Calculated properties

| Crystal | System | Method | Remark | Result |
|---|---|---|---|---|
| interstitial hydrogen near the interface of amorphous SiO2 on (010) β-Ga2O3 | 1.6 Å into the amorphous SiO2 from interface 2, bonded to 1 O at charge +1, bonded to 1 Ga at charge -1 | TASK | one site in one model; a metastable level in HSE06; the H stays a proton, with its electrons on the stack's own atoms; the same calculation in HSE06 missed its lab check | transition level above valence band of β-Ga2O3 (+1/0) 3.61 eV |
| an O vacancy near the interface of amorphous Al2O3 on β-Ga2O3(-201) | 3.7 Å into the amorphous Al2O3 from interface 1, at a site bonded to 3 Al | HSE06 hybrid DFT | one site in one model; a metastable level; this method missed its lab check | transition level above valence band of β-Ga2O3 (+1/0) 4.08 eV; transition level below conduction band of β-Ga2O3 (+1/0) 0.11 eV; transition level above valence band of amorphous Al2O3 (+1/0) 3.41 eV; transition level below conduction band of amorphous Al2O3 (+1/0) 2.03 eV |